First-principles data

Formula  Space group  Case  Functional  Remark  Result
4H-SiC  P6₃mc  Rh interstitial, 4H polytype, charge 0, spin 1/2, about C1 symmetry, nucleus: Si with 4 C at 1.85 to 2.03 Å and 1 Rh at 2.26 Å, 1.97 Å from the atom with the most spin  DD-PBE0 on HSE06 geometries  the isotropic part lacks core polarization  ²⁹Si isotropic hyperfine coupling constant 18.3 MHz; ²⁹Si anisotropic hyperfine parameter b (with A∥ = a + 2b) 0.42 MHz
diffusion of the pair of substitutional S and a vacancy on Si sites along the coincidence interface of tetragonal MoSi2(110) with N-terminated WC-type TaN(0001)  -  matched at 4:9 surface cells, rotated by 0.1°, TaN strained by 2.8% and 2.5%  RPBE  the same calculation in r2SCAN missed its lab check; an idealized interface  energy barrier to migration along [1̄11] 2.15 eV; Ea for in-plane migration perpendicular to [1̄11] 2.15 eV; lowest-direction migration energy relative to bulk 1.10 eV; migration barrier in the easiest direction minus the bulk's, plus the segregation energy -0.17 eV
amorphous InGaZnO_x (In/Ga/Zn molar ratio 3/2/1)  -  O atom (bonded to 2 In and 2 Ga; 3.31 Å from the defect) at an O vacancy with one H 6.8 Å away (charge +1; as H on metal; the missing O was bonded to 2 In, 1 Ga and 1 Zn; the metals nearest to the vacant site are Zn at 1.9 Å, In at 1.9 Å, Ga at 2.3 Å, In at 2.5 Å and In at 3.4 Å)  DFT-r2SCAN  not checked against measurements; a learned potential made the glass; includes a lasting rearrangement of the glass; without the cell's charged background, about 0.2 eV higher per unit of positive charge; with the core hole its sign may differ  O 1s binding energy shift without final-state effects, relative to the O average in the defect-free film 0.30 eV; initial-state O 1s core-level binding energy shift relative to the same atom in the defect-free structure -0.06 eV
an O vacancy in amorphous In-Zn oxide (In:Zn = 5:1)  -  -  DFT-HSE06  a learned potential made the glass; not checked against measurements; the RPA puts such levels lower in energy; some of its traps are shallow in r2SCAN, and may ionise in a larger cell; leaves out sites that trap nothing; at some sites another trap is over 1 eV lower  σ of ε(+2/0) over sites 0.46 eV
association complex formed by AlHCl₂ and BH₃ in the gas phase before they exchange ligands to yield AlH₂Cl and BH₂Cl  -  singlet  ωB97X-D3(BJ)  -  entropy relative to the separated reactants at 298 K and 1 bar -144.2 J/(mol K); d(Al–B) of the additional bond between the reactants 2.13 angstrom; Al-B Mayer bond order (extra bond between the reactants) 0.42; d(H–B) of the additional bond between the reactants 1.29 angstrom; H-B Mayer bond order (extra bond between the reactants) 0.51; sum of Hirshfeld charges on the atoms of the first reactant 0.15 e
bilayer of MoSiGeN4 (N-Si-N-Mo-N-Ge-N from the bottom) on WSi2N4 midway between AbBcBbA BcCaCcB and AbBcBbA CaAbAaC stacking  -  sites lettered from the bottom, anions in capitals, strained to a common lattice  optB86b-vdW  not checked against measurements  total energy relative to AbBcBbA BcCaCcB stacking 12.59 meV per unit cell; interlayer distance between facing atomic planes 3.072 angstrom; Δφ (electrostatic potential in vacuum, above minus below) -566.6 mV
a-InGaO (In:Ga = 2:1)  -  O atom (bonded to 2 In and 2 Ga; 3.07 Å from the defect) at an O vacancy (charge 0; the missing O was bonded to 4 In; nearest metals In at 1.8 Å, In at 2.1 Å, In at 2.3 Å, In at 2.7 Å and Ga at 3.7 Å)  HSE06 on r2SCAN geometries  such values missed their lab check; a learned potential made the glass  ¹⁷O quadrupole coupling constant (C_Q) 3.37 MHz
P on Si's site with added H near the interface of pseudomorphic Si0.5Ge0.5 on Si(001)  -  3.4 Å into the Si from interface 1  TASK  one site in one model; one charge is only metastable; the passivant doesn't stay bonded at the defect; the same calculation in HSE06 missed its lab check  ε(+2/+1) − E_VBM, Si₀.₅Ge₀.₅ -0.27 eV
m-ZrO₂  -  Pd atom occupying a Zr lattice site, charge -1, spin 1/2, about C1 symmetry, nucleus: Pd with 6 O at 1.97 to 2.25 Å, part of the defect and with the most spin  PBEsol on HSE06 geometries  -  net spin within the atom's Voronoi cell 0.576 electrons
interstitial O in amorphous In-Zn oxide (In:Zn = 1:2)  -  mean over sites  HSE06 (relaxed in HSE06) + transition-state theory with r2SCAN prefactors  a learned potential made the glass; not checked against measurements; it may sooner change its charge at most sites; a lower hop is often missed  log10 of the lowest-barrier rate, s⁻¹, for relocating the O-O bond onto another O pair, charge state 0, T = 100 °C -6.1; log10 of the lowest-barrier rate, s⁻¹, for relocating the O-O bond onto another O pair, charge state 0, T = 250 °C -0.5; log10 of the lowest-barrier rate, s⁻¹, for relocating the O-O bond onto another O pair, charge state 0, T = 400 °C 2.6
ceria (CeO2)  Fm-3m  Sr on Ce's site  DFT-r2SCAN  -  QTAIM charge of the Sr atom with the defect in the +2 charge state 1.63 e; QTAIM charge of the Sr atom with the defect in the 0 charge state 1.61 e; QTAIM charge of the Sr atom with the defect in the -2 charge state 1.59 e
0.25 ML O(fcc)/Ir(111)-(2×2)  -  Cl atom (bonded to Nb, and to Ir of the surface; one of 2 alike) of intact adsorbed NbCl5, coverage 0.98 per nm²  RPBE ΔSCF on r2SCAN+rVV10 geometries  its lab check passed, but had no case like this; partly dissociated, with a bond stretched by over 18%; at best metastable, as a reacted form is lower; a bond of the surface opens  EB(Cl 2p3/2) (EF = 0, calibrated to one experimental line) 197.84 eV